First-principles data

## TlAlSiS4 in P2
r²SCAN results
formation energy: -0.88 eV/atom

## GdFeBr in P-3m1
r²SCAN+rVV10 results
volume: 24.0 Å³/atom

## Ti–VO–Sc complex (threefold O site) in HfO₂ at Δμ(O) = −1.6 eV
VASP (HSE06 single points, Freysoldt) results
depth of the first electron: 2.17 eV
correlation energy U: 0.639 eV
binding energy: 1.44 eV

## SnS, doped with 10^19.4 cm⁻³ Na, grown at 380 °C with anion share 1 and 10^−4 bar of hydrogen, annealed at 350 °C
HSE (33% exact exchange) defect energies in mass action results
remark: hydrogen from H2 or its compound with the anion, whichever gives it the lower chemical potential; in holes, at the solubility limit
log10 of the doping limit per cm³: 19.37